Formula  System  Method  Remark  Result
pair of neutral Mn and Os atoms in vacuum  spin-polarized (unrestricted), lowest state found  scalar-relativistic r²SCAN  spin-contaminated, so the true ground state's may differ  N↑ − N↓ at 2 Å separation 3
pair of neutral Rh and I atoms in vacuum  spin-polarized (unrestricted), lowest state found  scalar-relativistic PBE0  unlike r2SCAN's  N↑ − N↓ at 0.5 Å separation 2
pair of neutral C and Ag atoms in vacuum  spin-polarized (unrestricted), lowest state found  scalar-relativistic PBE0  unlike r2SCAN's  N↑ − N↓ at 1 Å separation 1
an isolated pair of neutral I and Re atoms  lowest electronic state found, spin-unrestricted  scalar-relativistic r²SCAN  spin-contaminated, so the true ground state's may differ  N↑ − N↓ at 0.45 Å separation 0.00; N↑ − N↓ at 0.6 Å separation 0.00
pair of neutral H and Pd atoms in vacuum  spin-polarized (unrestricted), lowest state found  scalar-relativistic r²SCAN  -  N↑ − N↓ at 1.2 Å separation 1; N↑ − N↓ at 1.3 Å separation 1
pair of neutral Mg and Re atoms in vacuum  spin-polarized (unrestricted), lowest state found  scalar-relativistic r²SCAN  spin-contaminated, so the true ground state's may differ  N↑ − N↓ at 1.8 Å separation 3; N↑ − N↓ at 2 Å separation 3
an isolated pair of neutral Zr and Pt atoms  lowest electronic state found, spin-unrestricted  scalar-relativistic r²SCAN  spin-contaminated, so the true ground state's may differ  N↑ − N↓ at 0.35 Å separation 0.00; N↑ − N↓ at 0.7 Å separation 2
an isolated pair of neutral Zn and Se atoms  lowest electronic state found, spin-unrestricted  scalar-relativistic r²SCAN  -  N↑ − N↓ at 2 Å separation 0.00; N↑ − N↓ at 2.2 Å separation 0.00
pair of neutral Mn and I atoms in vacuum  spin-polarized (unrestricted), lowest state found  scalar-relativistic r²SCAN  -  N↑ − N↓ at 1.3 Å separation 4; N↑ − N↓ at 1.4 Å separation 4; N↑ − N↓ at 1.5 Å separation 4; N↑ − N↓ at 1.6 Å separation 4; N↑ − N↓ at 1.8 Å separation 4; N↑ − N↓ at 2 Å separation 4
pair of neutral Be and Kr atoms in vacuum  spin-polarized (unrestricted), lowest state found  scalar-relativistic r²SCAN  -  N↑ − N↓ at 1.4 Å separation 0.00; N↑ − N↓ at 1.5 Å separation 0.00; N↑ − N↓ at 1.6 Å separation 0.00; N↑ − N↓ at 1.8 Å separation 0.00; N↑ − N↓ at 2 Å separation 0.00; N↑ − N↓ at 2.2 Å separation 0.00
pair of neutral Sc and Ba atoms in vacuum  spin-polarized (unrestricted), lowest state found  scalar-relativistic Hartree-Fock  unlike r2SCAN's  N↑ − N↓ at 0.4 Å separation 3; N↑ − N↓ at 0.45 Å separation 1; N↑ − N↓ at 0.7 Å separation 3; N↑ − N↓ at 2.4 Å separation 1; N↑ − N↓ at 2.6 Å separation 1
pair of neutral Lu and Hf atoms in vacuum  spin-polarized (unrestricted), lowest state found  scalar-relativistic r²SCAN  -  N↑ − N↓ at 1.1 Å separation 1; N↑ − N↓ at 1.2 Å separation 3; N↑ − N↓ at 1.3 Å separation 3; N↑ − N↓ at 1.4 Å separation 3; N↑ − N↓ at 1.5 Å separation 3; N↑ − N↓ at 1.6 Å separation 3
an isolated pair of neutral Ga and Sr atoms  lowest electronic state found, spin-unrestricted  scalar-relativistic r²SCAN  -  N↑ − N↓ at 0.25 Å separation 3; N↑ − N↓ at 0.3 Å separation 1; N↑ − N↓ at 0.35 Å separation 1; N↑ − N↓ at 0.4 Å separation 1; N↑ − N↓ at 0.45 Å separation 1; N↑ − N↓ at 0.5 Å separation 1
pair of neutral Zr and Nb atoms in vacuum  spin-polarized (unrestricted), lowest state found  scalar-relativistic r²SCAN  -  N↑ − N↓ at 1.4 Å separation 1; N↑ − N↓ at 1.5 Å separation 1; N↑ − N↓ at 1.6 Å separation 1; N↑ − N↓ at 2 Å separation 3
an isolated pair of neutral Cd and Hf atoms  lowest electronic state found, spin-unrestricted  scalar-relativistic MP2  unlike r2SCAN's  N↑ − N↓ at 2 Å separation 2
pair of neutral Na and Ca atoms in vacuum  spin-polarized (unrestricted), lowest state found  scalar-relativistic ωB97M-V  unlike r2SCAN's  N↑ − N↓ at 0.45 Å separation 3; N↑ − N↓ at 0.7 Å separation 1